{"formula": "Cs2SnSb2", "sg": "Ibam", "xc": "PET-OMAD-S (machine-learned potential)", "bulk modulus [GPa]": 13}
{"formula": "monoclinic Ca₂MoO₅", "sg": "C2, no. 5", "xc": "HSEsol", "bulk modulus [GPa]": 84}